Simulation summary

Formula	Case	Theory	Remark	Result
In-Ga-Zn oxide (amorphous, 1:4:1 metal atomic ratio)	Ga atom (bonded to 4 O; 3.70 Å from the defect) at an O vacancy (charge 0; the missing O was bonded to 3 Ga; nearest metals Ga at 1.5 Å, Ga at 1.7 Å, Ga at 2.3 Å, Ga at 3.1 Å and Zn at 3.1 Å)	HSE06 on r²SCAN geometries	such values missed their lab check; a learned potential made the glass; the sign means little, as η is near 1	⁷¹Ga C_Q -28.6 MHz
non-crystalline InGaZnO$_{4}$ formed by cooling at 270 kelvin per picosecond	Ga atom (bonded to 4 O at 1.80 to 1.94 Å), defect-free, quenched sample 3	HSE06 on r²SCAN geometries	such values missed their lab check; a learned potential made the glass	⁷¹Ga C_Q 21.6 MHz
amorphous Ga-Zn-O with Ga:Zn = 5:1	Ga atom (bonded to 4 O; 3.44 Å from the defect) at interstitial H (charge +1; as a hydroxyl; nearest metals Ga at 2.3 Å, Ga at 2.4 Å, Ga at 2.5 Å, Ga at 2.5 Å and Ga at 3.1 Å)	r2SCAN	such values missed their lab check; a learned potential made the glass	⁷¹Ga C_Q -14.9 MHz; EFG asymmetry parameter η 0.63
amorphous In-Ga-Zn oxide (In:Ga:Zn = 1:1:2)	Ga atom (bonded to 4 O; 3.99 Å from the defect) at an O vacancy (charge +2; the missing O was bonded to 1 In, 1 Ga and 2 Zn; nearest metals Zn at 2.4 Å, In at 2.4 Å, Zn at 2.6 Å, Ga at 2.8 Å and Ga at 3.6 Å)	HSE06 on r²SCAN geometries	such values missed their lab check; a learned potential made the glass; includes a lasting rearrangement of the glass	⁷¹Ga C_Q 10.9 MHz
a-Ga$_{2}$O$_{3}$	Ga atom (bonded to 5 O at 1.91 to 1.93 Å), defect-free, quenched sample 2	HSE06 on r²SCAN geometries	such values missed their lab check; a learned potential made the glass	⁷¹Ga C_Q 15.2 MHz
amorphous In-Ga-Zn oxide (In:Ga:Zn = 4:1:1)	Ga atom (with a share of the trapped electrons; neighbours O at 1.86, 1.86 and 1.92 Å; nearest metal In at 2.61 Å; 2.62 Å from the defect) at an O vacancy holding one H (charge -1; as H on metal; the missing O was bonded to 3 In and 1 Ga; nearest metals In at 2.2 Å, In at 2.2 Å, Ga at 2.6 Å, In at 2.9 Å and In at 3.0 Å)	r2SCAN	such values missed their lab check; a learned potential made the glass; metals trap two of the electrons, and in HSE06 such forms are almost never as stable as charge +1; includes a lasting rearrangement of the glass	⁷¹Ga C_Q -19.6 MHz; EFG asymmetry parameter η 0.58
In-Ga-Zn oxide (amorphous, 3:1:2 metal atomic ratio)	Ga atom (bonded to 4 O; 3.46 Å from the defect) at interstitial H (charge -1; as H on metal; nearest metals In at 1.8 Å, In at 2.1 Å, Zn at 2.6 Å, Ga at 3.1 Å and In at 3.2 Å)	LAK on r²SCAN geometries	such values missed their lab check; a learned potential made the glass; usually not the lowest form at this charge	⁷¹Ga C_Q 7.8 MHz
In-Ga-Zn oxide (amorphous, 3:1:1 metal atomic ratio)	Ga atom (bonded to 4 O; 3.53 Å from the defect) at an O vacancy (charge 0; the missing O was bonded to 3 In; nearest metals In at 1.9 Å, In at 1.9 Å, In at 2.0 Å, Ga at 3.5 Å and In at 3.8 Å)	HSE06 on r²SCAN geometries	such values missed their lab check; a learned potential made the glass	⁷¹Ga C_Q -21.7 MHz
In-Ga-Zn oxide (amorphous, 1:3:2 metal atomic ratio)	Ga atom (bonded to 4 O at 1.79 to 1.86 Å) (the higher in coupling of 2 such), defect-free, quenched sample 1	LAK on r²SCAN geometries	such values missed their lab check; a learned potential made the glass	⁷¹Ga C_Q 16.4 MHz
amorphous Ga-Zn-O with Ga:Zn = 2:1	Ga atom (bonded to 4 O at 1.82 to 1.93 Å), defect-free, quenched sample 1	r2SCAN	such values missed their lab check; a learned potential made the glass; the sign means little, as η is near 1	⁷¹Ga C_Q 22.5 MHz; EFG asymmetry parameter η 0.92
In-Ga-Zn oxide (amorphous, 5:1:6 metal atomic ratio)	Ga atom (with a share of the trapped electrons; neighbours O at 1.82, 1.86 and 1.91 Å; nearest metal In at 2.71 Å; 1.48 Å from the defect) at an O vacancy (charge 0; the missing O was bonded to 1 In, 1 Ga and 2 Zn; nearest metals Ga at 1.5 Å, In at 2.0 Å, Zn at 2.1 Å, Zn at 2.8 Å and Zn at 2.9 Å)	HSE06 on r²SCAN geometries	such values missed their lab check; a learned potential made the glass	⁷¹Ga C_Q 14.2 MHz; EFG asymmetry parameter η 0.32
amorphous In-Ga oxide (In:Ga = 1:1)	Ga atom (bonded to 4 O; 3.93 Å from the defect) at an O vacancy (charge +2; the missing O was bonded to 2 In and 1 Ga; nearest metals In at 2.2 Å, In at 2.2 Å, Ga at 2.3 Å, Ga at 3.5 Å and Ga at 3.5 Å)	r2SCAN	such values missed their lab check; a learned potential made the glass; the sign means little, as η is near 1	⁷¹Ga C_Q 6.2 MHz; EFG asymmetry parameter η 0.97